Simulation summary

| Compound | Symmetry | Theory | θD from elastic constants [K] |
|---|---|---|---|
| CaSr3S4 | P4/mmm | PBEsol | 358.5 |
| TiNb2Pt | Ama2 | PBEsol | 397.0 |